{"compound": "short-circuited Ru(0001)/Hf0.5Zr0.5O2(111)/Ru(0001) capacitor with a polar Pca2_1 film", "system": "6 cation planes thick, ordered alloy, hcp Ru strained to fit the film, abrupt single-domain model, polarization counted from cubic fluorite, with 1/2 H added for each outermost cation at its top interface, polarized away from the top interface, at the interface that the polarization points away from", "method": "r2SCAN+rVV10", "remark": "not checked against measurements", "greatest height of the film's O beyond its outermost cations [Å]": 1.09}